First-principles data

Within hybrid DFT (HSE06), Nb$_{2}$Mo (No. 63) is found to have an electronic density of states near the Fermi level (within about 0.2 eV) of 0.666 states/eV per atom.
WRu (No. 146) was studied in optB88-vdW, where its electronic density of states near the Fermi level (within about 0.2 eV) equals 0.956 states/eV per atom.
HfIrCu (No. 63) was studied in WC, where its electronic density of states near the Fermi level (within about 0.2 eV) equals 0.574 states/eV per atom.
La$_{2}$NiCuC (No. 123) (lattice parameters set to La$_{2}$NiZnC values) was studied in hybrid DFT (HSE06), where its electronic density of states near the Fermi level (within about 0.2 eV) equals 0.563 states/eV per atom, its spin polarization near E$_{F}$ equals 21.88 % and its largest atomic spin magnetic moment equals 0.376 Bohr magnetons.
Within SCAN, Ga$_{2}$NAs (No. 156) (under biaxial strain of +1% in the (0001) plane, other dimensions fixed) is found to have an electronic density of states near the Fermi level (within about 0.2 eV) of 0.119 states/eV per atom, an elastic strain energy of 2.511 meV per atom and an avg. in-plane stress (+ = tension) of 1.862 GPa.
Within DFT-PBEsol, Pd$_{3}$Zn (No. 221) (remark: doubtful) is found to have an electronic density of states near the Fermi level (within about 0.2 eV) of 1.018 states/eV per atom.
Within HISS, SrMgGa$_{4}$ (No. 187) is found to have an electronic density of states near the Fermi level (within about 0.2 eV) of 0.198 states/eV per atom.
Pt7Ni (Fm-3m) (+2% biaxial strain in the (001) plane) was studied in optB88-vdW, where its electronic density of states near the Fermi level (within about 0.2 eV) equals 1.750 states/eV per atom, its spin polarization near E$_{F}$ equals -23.91 % and its largest atomic spin magnetic moment equals 0.860 Bohr magnetons.
Within DFT (r2SCAN), Y2Ir2In (Immm) (-3% biaxial strain in the (100) plane) is found to have an electronic density of states near the Fermi level (within about 0.2 eV) of 0.645 states/eV per atom, an elastic strain energy of 21.20 meV per atom and an avg. in-plane stress (+ = tension) of -5.594 GPa.
Within hybrid DFT (HSE06), L11 PtCu (No. 166) (under biaxial strain of +4.5% in the (11$\bar{2}$0) plane, other dimensions fixed) is found to have an electronic density of states near the Fermi level (within about 0.2 eV) of 0.331 states/eV per atom, a mean carrier speed at the Fermi energy of 10.11 10⁵ m/s, an elastic strain energy of 69.54 meV per atom and an avg. in-plane stress (+ = tension) of 15.93 GPa.
TiNbAu (P4/nmm) was studied in DFT-PBEsol, where its electronic density of states near the Fermi level (within about 0.2 eV) equals 0.909 states/eV per atom.
Within DFT-PBEsol, Ti$_{2}$Pd$_{3}$ (No. 12) is found to have an electronic density of states near the Fermi level (within about 0.2 eV) of 1.037 states/eV per atom, a Drude plasma energy ħω_p averaged over directions of 3.113 eV and a directionally averaged resistivity–mean free path product of 14.16 10⁻¹⁶ Ω m².
La$_{4}$Mg$_{3}$Ga (No. 166) (uniaxial [1$\bar{1}$00] strain of +3%, laterally clamped) was studied in HSEsol, where its electronic density of states near the Fermi level (within about 0.2 eV) equals 0.895 states/eV per atom, its elastic strain energy equals 6.382 meV per atom and its σ$_{uniaxial}$ (tensile > 0) equals 2.235 GPa.
BaLaGa$_{4}$ (No. 191) was studied in rev-vdW-DF2, where its electronic density of states near the Fermi level (within about 0.2 eV) equals 0.590 states/eV per atom.
CoSn$_{2}$ (No. 140) was studied in DFT-PBEsol, where its electronic density of states near the Fermi level (within about 0.2 eV) equals 0.491 states/eV per atom, its Drude plasma energy ħω_p averaged over directions equals 4.532 eV, its intraband plasma energy for polarisation parallel to the basal plane equals 4.892 eV, its free-carrier plasma energy in the c direction equals 3.709 eV, its directionally averaged resistivity–mean free path product equals 13.87 10⁻¹⁶ Ω m² and its ab-plane ρ × λ equals 12.08 10⁻¹⁶ Ω m².
Sn$_{2}$MoS$_{3}$Te$_{3}$ (No. 156) was studied in hybrid DFT (HSE06), where its electronic density of states near the Fermi level (within about 0.2 eV) equals 0.271 states/eV per atom.
LaNiSb$_{2}$ (No. 129) (-0.5% biaxial strain parallel to (110)) was studied in DFT (r2SCAN), where its electronic density of states near the Fermi level (within about 0.2 eV) equals 0.627 states/eV per atom, its elastic strain energy equals 0.472 meV per atom and its avg. in-plane stress (+ = tension) equals -0.632 GPa.
W$_{2}$RuPt (No. 65) was studied in LDA (VWN), where its electronic density of states near the Fermi level (within about 0.2 eV) equals 0.587 states/eV per atom and its mean carrier speed at the Fermi energy equals 5.315 10⁵ m/s.
Within rMS-RPBEl, Ba$_{3}$ZnO (No. 221) is found to have an electronic density of states near the Fermi level (within about 0.2 eV) of 0.961 states/eV per atom.
Within vdW-DF-C09, PbGe$_{2}$ (No. 141) is found to have an electronic density of states near the Fermi level (within about 0.2 eV) of 0.175 states/eV per atom.
Au4Al3 (I4/mmm) (+3.6% shear strain between [110] and [001]) was studied in r2SCAN+D4, where its electronic density of states near the Fermi level (within about 0.2 eV) equals 0.145 states/eV per atom.
AgAu2Al (Cm) (on the lattice of MgAu2Al) was studied in DFT-PBEsol, where its electronic density of states near the Fermi level (within about 0.2 eV) equals 0.302 states/eV per atom, its mean carrier speed at the Fermi energy equals 9.752 10⁵ m/s, its Drude plasma energy ħω_p averaged over directions equals 7.297 eV and its directionally averaged resistivity–mean free path product equals 10.15 10⁻¹⁶ Ω m².
Au$_{4}$CuSn (No. 65) was studied in hybrid DFT (HSE06), where its electronic density of states near the Fermi level (within about 0.2 eV) equals 0.267 states/eV per atom.
MgSc$_{3}$Ru$_{2}$ (No. 123) was studied in SCAN, where its electronic density of states near the Fermi level (within about 0.2 eV) equals 0.609 states/eV per atom.
MgYNiCu (No. 216) (lattice parameters set to MgScNiCu values) was studied in DFT-PBEsol, where its electronic density of states near the Fermi level (within about 0.2 eV) equals 0.578 states/eV per atom, its mean carrier speed at the Fermi energy equals 5.696 10⁵ m/s, its largest atomic spin magnetic moment equals 0.000 Bohr magnetons, its Drude plasma energy ħω_p averaged over directions equals 5.633 eV and its directionally averaged resistivity–mean free path product equals 9.419 10⁻¹⁶ Ω m².
Co$_{2}$HfSi$_{2}$ (No. 139) was studied in DFT (LDA), where its electronic density of states near the Fermi level (within about 0.2 eV) equals 0.500 states/eV per atom.
AuNi$_{2}$Zn (No. 119) (lattice parameters set to AuCu$_{2}$Zn values) was studied in DFT (r2SCAN), where its electronic density of states near the Fermi level (within about 0.2 eV) equals 1.141 states/eV per atom, its mean carrier speed at the Fermi energy equals 2.326 10⁵ m/s, its spin polarization near E$_{F}$ equals -69.70 % and its largest atomic spin magnetic moment equals 0.510 Bohr magnetons.
Within AM05, La$_{4}$Pd$_{2}$Zn$_{2}$BC (No. 139) is found to have an electronic density of states near the Fermi level (within about 0.2 eV) of 0.661 states/eV per atom.
Ti$_{5}$Ir (No. 123) was studied in revTPSS, where its electronic density of states near the Fermi level (within about 0.2 eV) equals 1.215 states/eV per atom.
Within r2SCAN+SOC, L12 NbRh$_{3}$ (-1% biaxial strain parallel to (111)) is found to have an electronic density of states near the Fermi level (within about 0.2 eV) of 0.514 states/eV per atom, a mean carrier speed at the Fermi energy of 5.551 10⁵ m/s, an elastic strain energy of 5.562 meV per atom and an avg. in-plane stress (+ = tension) of -6.301 GPa.
Within GAM, WNi$_{2}$ (No. 71) is found to have an electronic density of states near the Fermi level (within about 0.2 eV) of 0.612 states/eV per atom and a mean carrier speed at the Fermi energy of 3.939 10⁵ m/s.
Ca$_{2}$CuSi (No. 225) was studied in DFT-PBEsol, where its electronic density of states near the Fermi level (within about 0.2 eV) equals 0.455 states/eV per atom, its mean carrier speed at the Fermi energy equals 5.133 10⁵ m/s, its Drude plasma energy ħω_p averaged over directions equals 4.276 eV and its directionally averaged resistivity–mean free path product equals 15.04 10⁻¹⁶ Ω m².